DFT results

When Li_Al–O_N in wurtzite aluminum nitride (charge +1, spin 1, about Cs symmetry, nucleus: Al with 4 N at 1.87 to 1.92 Å, 1.92 Å from the atom with the most spin, mean of 2 alike) is calculated with HSE (remark: the isotropic part lacks core polarization), the isotropic hyperfine parameter a for ²⁷Al is -11.9 MHz and the b(²⁷Al) = (A_∥ − A_iso)/2 is 0.98 MHz.